Pd5Cu3 (P4/mmm, No. 123), +0.75% shear strain between [100] and [001]; BLYP; calculated band gap: 0.00 eV
In5Ga3Se7S (P3m1, No. 156); GLLB-SC; calculated band gap: 1.24 eV
PbNi2F6 (P-31m, No. 162); PBEsol+DMFT; calculated band gap: 6.84 eV
TaNbW2 (Pmmm), +3% biaxial strain in the (001) plane; r2SCAN; calculated band gap: 0.00 eV
Ba3Ga4Ge2 (C2/m, No. 12); r2SCAN+D3(BJ); calculated band gap: 0.00 eV
CaY2ZrO6 (R3, No. 146); B1WC; calculated band gap: 6.07 eV
BaSiO3 (P212121); SCAN0; calculated band gap: 7.39 eV
Ge2HfSiO8 (Pmmm, No. 47); PBEsol (remark: doubtful: two programs disagree under PBEsol); calculated band gap: 1.54 eV